{"compound": "rhombohedral potassium metaniobate", "method": "r2SCAN+D3(BJ)", "remark": "doubtful", "hole effective mass (harmonic mean over directions) [m0]": 1.681}
{"compound": "TlLiNaPO4", "space_group": "I-4", "method": "r2SCAN", "remark": "doubtful", "hole effective mass (harmonic mean over directions) [m0]": 1.093}
{"compound": "LaSiTe3", "space_group": "P-31m", "method": "r2SCAN+D3(BJ)", "E_form [eV/atom]": -0.9}
{"compound": "Co3RhTi4", "space_group": "P4/mmm", "method": "PBEsol+SOC", "net spin moment [Bohr magnetons per atom]": 0.4}
{"compound": "In2Cu2NiAuZr2", "space_group": "P-4m2", "method": "SevenNet-l3i5 (machine-learned potential)", "average volume per atom [Å³/atom]": 17}
{"compound": "SnAuAg2", "space_group": "P4/mmm", "method": "SCAN", "density of states within about 0.2 eV of the Fermi energy [states/eV per atom]": 0.298, "mean Fermi velocity ⟨vF⟩ [10⁵ m/s]": 11.85}
{"compound": "CrAgLiO4", "space_group": "I-4", "method": "revTPSS", "average volume per atom [Å³/atom]": 15}
{"compound": "Ga2Al4FeSc2", "space_group": "I4/mmm", "method": "r2SCAN", "elastic constant C33 [GPa]": 189.4, "elastic constant C44 [GPa]": 41.65, "Poisson's ratio (Voigt–Reuss–Hill average)": 0.255, "polycrystalline P-wave velocity [km s⁻¹]": 6.323, "speed of sound (shear waves, polycrystal) [km s⁻¹]": 3.625, "Debye temperature derived from elastic moduli [K]": 464.8}
{"compound": "Al2La2ZnMg", "space_group": "Immm", "method": "optB86b-vdW", "density of states within about 0.2 eV of the Fermi energy [states/eV per atom]": 0.996}
{"compound": "In5MnYb", "space_group": "P4/mmm", "method": "MACE-MPA-0 (machine-learned potential)", "average volume per atom [Å³/atom]": 24}
{"compound": "Al2InMn", "space_group": "I4/mmm", "method": "r2SCAN", "remark": "doubtful", "mL (most magnetic element) [Bohr magnetons]": 0.018}
{"compound": "NiPt6Ru", "space_group": "P4/mmm", "method": "AM05", "density of states within about 0.2 eV of the Fermi energy [states/eV per atom]": 1.686, "electron spin polarization in an energy window around EF [%]": -8.65, "maximum site-projected spin moment [Bohr magnetons]": 0.483}